Computed values

* Ag2Al in Cm: r2SCAN permittivity at 633 nm (ε1) -11, permittivity at 633 nm (ε2) 20
* RbCuZrSe3 in P21/m: r2SCAN+rVV10 electron effective mass 0.73 m_e
* CaZrSiO5 in C2/c: r2SCAN + SOC valence spin splitting 0.00 meV, valence spin splitting coefficient α 0.00 eV Å, conduction spin splitting 0.00 meV, conduction spin splitting coefficient α 0.00 eV Å
* SrCrCoP2 in I-4m2: r2SCAN resistivity times mean free path along worst axis 33.4 ×10⁻¹⁶ Ω m²
* LiPmTe2 in R-3m: r2SCAN+rVV10 field gradient Vzz (Li) 0.009 ×10²¹ V/m², field gradient's asymmetry (Li) 0.00, quadrupole coupling size (Li) 0.0091 MHz, highest NQR line (Li) 0.0045 MHz, field gradient Vzz (Te) -0.29 ×10²¹ V/m², field gradient's asymmetry (Te) 0.00
* CsYCdCl6 in P312: r2SCAN+rVV10 volume 34.3 Å³/atom
* NiCu in Cmmm: r2SCAN colour CIELAB (L*) 84, colour CIELAB (a*) 0.00, colour CIELAB (b*) 5, colour CIELAB (C*) 5
* Cs4InBr5 in I4: r2SCAN+rVV10 elastic constant (C11) 25.8 GPa, elastic constant (C12) 4.4 GPa, elastic constant (C13) 4.0 GPa, elastic constant (C33) 34.2 GPa, elastic constant (C44) 1.9 GPa, elastic constant (C66) 6.8 GPa
* ScMg2Pd3 in Cmmm: r2SCAN width of hyperbolic range 0.00 eV, mean interband ε2 from 800 to 2500 nm 32
* ZrNiPt2 in P4/mmm: r2SCAN states at Fermi level with spin-orbit coupling 0.15 per eV per atom, cohesive energy with spin-orbit coupling 6.01 eV/atom
* CoPd2Se6 in C2/m: r2SCAN+rVV10 states at the Fermi level 0.27 per eV per atom
* Cu2HfTeSe2 in C2/m: r2SCAN gap slope with pressure -68.0 meV/GPa, calculated gap slope with log volume 2.74 eV, calculated least direct gap slope with log volume 1.86 eV, hydrostatic bulk modulus 40.3 GPa
* Ba2ZrVS6 in Fm-3m: r2SCAN states at the Fermi level 0.28 per eV per atom
* Sr2Ag7Al12 in P-6: r2SCAN absorption of a small sphere in water (400 to 700 nm) 11 μm²/μm³, absorption of a small sphere in water (700 to 1350 nm) 4.0 μm²/μm³
* Ta7Fe6B8 in P6/m: r2SCAN electrons per atom (filled shells, Ta 5d) 4.0, band centre from the Fermi level (filled shells, Ta 5d) -3.52 eV, electrons per atom (filled shells, Fe 3d) 6.8, band centre from the Fermi level (filled shells, Fe 3d) -2.35 eV, electrons per atom (filled shells, B 2p) 2.6, band centre from the Fermi level (filled shells, B 2p) -4.80 eV
* AgSn3Te4 in P2/c: r2SCAN+rVV10 nearest neighbours (Ag–Te) 3.01 Å, nearest neighbours (Sn–Te) 3.07 Å